First-principles data

crystal & symmetry & functional & remark & theoretical band gap [eV] \\
\hline
CoPSe & Pmn21 & HSE06 & doubtful & 0.8 \\
Y3Ir2Cu & P4/mmm & HSE06 & - & 0.0 \\